Simulation summary

## YZnNS in R-3m
PET-OMAD-S+D3(BJ) (machine-learned potential) results
lowest ω_opt(Γ) (< 0 if imaginary): 59.32 cm-1

## Co6VTa in Cmmm
r2SCAN results
remark: doubtful
lowest ω_opt(Γ) (< 0 if imaginary): 91.87 cm-1

## MnCr2Ta in F-43m, (111) in-plane biaxial strain of +2.4%
PET-OMat-S (machine-learned potential) results
lowest ω_opt(Γ) (< 0 if imaginary): 208.8 cm-1

## CdAgZr2 in P4/mmm
HSE06 results
lowest ω_opt(Γ) (< 0 if imaginary): 90.96 cm-1

## ZnCdAl2Cl8 in P1
rVV10 results
lowest ω_opt(Γ) (< 0 if imaginary): 32.43 cm-1

## La2InGaO6 in R-3
PBE0 results
lowest ω_opt(Γ) (< 0 if imaginary): 41.85 cm-1

## NS in P2_1/c, at a pressure of 6 GPa
PBEsol+D4 results
remark: doubtful: a label or description may not fit the structure that was computed
lowest ω_opt(Γ) (< 0 if imaginary): 134.1 cm-1

## Ca2Al2In in Immm
PBEsol results
lowest ω_opt(Γ) (< 0 if imaginary): 45.93 cm-1
electron-phonon coupling constant λ: 0.646
electron MFP at room temperature: 5.013 nm

## Mg4SSeTe2 in P3m1
PBEsol results
lowest ω_opt(Γ) (< 0 if imaginary): 28.21 cm-1
mean high-frequency relative permittivity: 5.173
directionally averaged long-wavelength refractive index: 2.274

## AlIn2ScN4 in Amm2
PET-OMat-S (machine-learned potential) results
lowest ω_opt(Γ) (< 0 if imaginary): 86.28 cm-1

## InMn2B2 in Cmmm
HISS results
lowest ω_opt(Γ) (< 0 if imaginary): 101.8 cm-1

## Ge4Se3S in Cm
r2SCAN results
lowest ω_opt(Γ) (< 0 if imaginary): 26.80 cm-1

## V3MoO6 in R3
PET-OMat-S (machine-learned potential) results
lowest ω_opt(Γ) (< 0 if imaginary): 196.9 cm-1

## Mo3Ta2Ti in P4/mmm
PET-OMAD-S (machine-learned potential) results
lowest ω_opt(Γ) (< 0 if imaginary): 63.62 cm-1

## rutile VO2 in P42/mnm, at 4.5 GPa
HSE06 results
lowest ω_opt(Γ) (< 0 if imaginary): -187.3 cm-1

## Ca2GaSn in P4/mmm
HSE12s results
lowest ω_opt(Γ) (< 0 if imaginary): 35.92 cm-1

## rhombohedral Al4C3, uniaxial strain ∥ [11-20]: +1.2%
r2SCAN results
lowest ω_opt(Γ) (< 0 if imaginary): 179.0 cm-1
isotropic average of the lattice thermal conductivity tensor at room temperature: 26.12 W m-1 K-1
lattice contribution to the thermal conductivity normal to the c axis at room temperature: 26.50 W m-1 K-1
c-axis lattice thermal conductivity at room temperature: 25.36 W m-1 K-1
direction-averaged lattice contribution to the thermal conductivity at room temperature with every element isotopically pure: 26.16 W m-1 K-1

## cubic BAs in F-43m, uniaxial strain ∥ [110]: -0.8%
GFN1-xTB (tight binding) results
lowest ω_opt(Γ) (< 0 if imaginary): 703.9 cm-1

## Ag3SO4F in P-43m, uniaxial strain ∥ [110]: -2%
HSE06 results
lowest ω_opt(Γ) (< 0 if imaginary): 40.69 cm-1

## BaIrSiO6 in P312, +2% uniaxial strain along [11-20]
SevenNet-l3i5 (machine-learned potential) results
lowest ω_opt(Γ) (< 0 if imaginary): 82.93 cm-1

## Sn2GeSi in Fmm2
GFN1-xTB (tight binding) results
remark: doubtful: it relaxed to a cell whose proportions differ from the given one's by over 8%
lowest ω_opt(Γ) (< 0 if imaginary): -32.30 cm-1

## PbK2F2Cl2 in I4/mmm
PBEsol results
lowest ω_opt(Γ) (< 0 if imaginary): -83.65 cm-1
mean high-frequency relative permittivity: 2.834
directionally averaged long-wavelength refractive index: 1.683
optical anisotropy Δn (ne − no): 0.092

## PtTiSe4 in P-3m1
r2SCAN+D3(BJ) results
lowest ω_opt(Γ) (< 0 if imaginary): 29.73 cm-1

## A15 Cr3Ge, (111) in-plane biaxial strain of -4.5%
r2SCAN results
lowest ω_opt(Γ) (< 0 if imaginary): 171.9 cm-1